First-principles data

compound; symmetry; system; theory; remark; result
oxidative reaction of H₂O₂ with the Si–H bond of the silicon model cluster SiH(SiH₃)₂–H in aqueous medium; -; microsolvated with 1 extra H2O, 1 mol·L⁻¹ etchant, oxidation in several steps; DLPNO-CCSD(T)/CBS//B3LYP-D4 plus ωB97M-V/SMD solvation; this method missed its lab check; "Gibbs energy barrier at 25 °C (largest rise from the reactants or any minimum reached first) 161.7 kJ/mol; log10 of the Eyring rate per bond in s⁻¹ (25 °C, 1 mol/L of etchant) -15.5"
C₂H₄ precursor or reactant on an unpassivated monoclinic HfO₂(001) surface; -; molecularly adsorbed at 0.95 per nm²; r2SCAN+rVV10; "the surface is metastable, as it has a lower form; a bond of the surface opens"; "deformation energy of the surface 1.32 eV; deformation energy of the adsorbate 3.58 eV; interaction energy of the deformed adsorbate and surface -6.14 eV; nonlocal dispersion term of the adsorption energy -0.26 eV; zero-point energy change on adsorption 0.10 eV; highest harmonic wavenumber of the adsorbate 3081 cm-1"
NiCl₂ + H₂O₂ → Ni(OOH)Cl + HCl (gas-phase protonolysis); -; -; PBE0-D3(BJ)//ωB97X-D3(BJ); the same calculation in ωB97M-V missed its lab check on transition metals' reaction enthalpies; reaction enthalpy at 298 K 43.7 kJ/mol
α-alumina; R3̄c, no. 167; C_{O}-Ge_{Al} pair, charge +1, spin 1, about C1 symmetry, nucleus: O with 4 Al at 1.86 to 2.00 Å, 2.65 Å from the atom with the most spin; DD-PBE0 on HSE06 geometries; -; "isotropic ¹⁷O hyperfine coupling a -9.85 MHz; axial ¹⁷O hyperfine coupling b (A∥ = a + 2b) -4.49 MHz; quadrupole coupling eQVzz/h of ¹⁷O 2.18 MHz; net spin on the atom (in its Voronoi cell) 0.050 electrons"
gaseous InCpCl2; -; name: dichloro(cyclopentadienyl)indium; binary-encounter-Bethe (BEB) theory on G0W0 levels//ωB97X-D3(BJ); this method missed its lab check; peak total electron-impact ionization cross section 22.6 Å²
reaction Ir(EtCp)(cod)* → Ir(EtCp)* + cod* on Ir(111) precovered with 1.2 (EtCp) per nm²; -; 1.61 nm² cell, cod: 1,5-cyclooctadiene; RPBE//rev-vdW-DF2; "a lower path, on which other bonds change too, may exist; DFT didn't follow the whole path; it binds differently on the clean surface; the clean surface's value is doubtful"; energy of the transition state less that on the clean surface, both relative to the gas 0.62 eV
unsupported (011) nanosheet comprising 8 cationic layers of orthorhombic Pca21-Hf₀.₅Zr₀.₅O₂; -; spontaneous polarization along c, Hf/Zr/Hf/Zr plane sequence, top and bottom surfaces each with 3 HCl added per 37 Å²; one-shot HSE06 on r2SCAN+rVV10 orbitals and geometries; "not checked against measurements; the bare film is only metastable; it may have no barrier to the lower form; some molecules are loosely bound and turn easily; sensitive to the arrangement of H; only metastable"; change in ionisation energy from the bare film (from the bulk band edge, mean of both faces) 1.90 eV
atomic Cl on Al-precovered (13.2 nm⁻²) Al/Co-terminated CoAl(110); -; lateral cell area: 0.91 nm²; rev-vdW-DF2; "this method missed its lab check on clean surfaces; the surface itself rearranges"; "adsorption energy (negative if bound) -4.10 eV; change in adsorption energy from the clean surface (positive if weaker) -0.28 eV"
beta-silicon nitride; P6₃/m, no. 176; S_{N} defect, N site at Wyckoff 2c (3-fold axis), q = -1, without phonon–carrier scattering, defect density 1e20 cm⁻³, orientational average; PBEsol (partly with r2SCAN force constants) + T-matrix and Boltzmann transport; "the same calculation in r2SCAN missed its lab check on dopants that give free carriers; the defect's scattering is probably a little low; this method makes the pure crystal's conductivity far too high"; "lattice thermal conductivity at 200 K 122 W/(m K); lattice thermal conductivity at 400 K 64.5 W/(m K); lattice thermal conductivity at 600 K 45.1 W/(m K)"
alpha-quartz silica; -; B_{Si}-S_{O} pair, charge +2, spin 1/2, about C1 symmetry, nucleus: O with 2 Si at 1.62 Å, 2.83 Å from the atom with the most spin; r2SCAN on HSE06 geometries; in a test radical the isotropic part was over 25% off the all-electron value; "isotropic ¹⁷O hyperfine coupling a -17.4 MHz; axial ¹⁷O hyperfine coupling b (A∥ = a + 2b) -5.59 MHz"
phosphorus diffusion from below toward the Rh(100) surface; -; θ = 1.7 P atoms nm⁻², segregation from the preferred site 2.15–4.3 Å deep to the preferred surface site; RPBE + harmonic transition-state theory on rescaled rev-vdW-DF2 geometries and vibrations; "not checked against measurements; a host atom moved far off its site; the saddle leads to a state with a displaced host atom"; "log10 of the rate constant in s⁻¹ (200 °C) 9.3; log10 of the rate constant in s⁻¹ (300 °C) 9.9; log10 of the rate constant in s⁻¹ (400 °C) 10.3"
non-crystalline Ga-Zn oxide of metal composition Ga:Zn = 2:1; -; Ga atom (bonded to 4 O at 1.79 to 1.89 Å), quenched structure 6, no defects; HSE06 on r2SCAN geometries; "such values missed their lab check; a learned potential made the glass; the sign means little, as η is near 1"; quadrupole coupling C_Q of ⁷¹Ga 15.2 MHz
amorphous In-Ga oxide (In:Ga = 1:1); -; "Ga atom (with a share of the trapped electrons; neighbours O at 1.90, 1.90 and 1.97 Å; nearest metal In at 2.71 Å; 1.44 Å from the defect) at an O vacancy with one H 2.1 Å away (charge -1; as H on metal; the missing O was bonded to 1 In and 2 Ga; the metals nearest to the vacant site are Ga at 1.4 Å, In at 1.7 Å, Ga at 2.5 Å, Ga at 3.4 Å and Ga at 3.4 Å)"; HSE06 ΔSCF on r2SCAN geometries; "not checked against measurements; a learned potential made the glass; the structure isn't a minimum in HSE06; metals trap two of the electrons, and in HSE06 such forms are almost never as stable as charge +1; without the cell's charged background, about 0.2 eV higher per unit of positive charge"; core-level Ga 2p binding-energy shift (relative to its element's mean in the defect-free film) -0.45 eV
Ni_Ru defect 4.4 Å below the Ru(101̄1) surface; -; -; r2SCAN+rVV10 on rescaled rev-vdW-DF2 geometries; the same calculation in rev-vdW-DF2 missed its lab check on pure metals; substitution energy (Ni taken from ferromagnetic solid Ni, Ru returned to solid Ru) 0.45 eV
CCHCHCHC/TiSi(210) (Si termination, lattice parameters b < c < a); -; -; rev-vdW-DF2; -; "shortest bond from adsorbate C to surface Si 1.84 Å; shortest bond from adsorbate C to surface Ti 1.96 Å; longest C-C bond length within the adsorbate 1.42 Å; longest C-H bond length within the adsorbate 1.10 Å"
first intermediate on the OH⁻ route, with N(CH₃)₄⁺, for aqueous cleavage of the Si–N bond of Si(CH₂SiH₃)(OH)₂–NHSiH₃ (cluster model of SiCN); -; "3 further explicit waters, etchant at 1 mol/L, its parts already together, associative path; at this point: adduct"; B3LYP-D4/C-PCM; -; Si-N distance (bond to the leaving group) 1.748 Å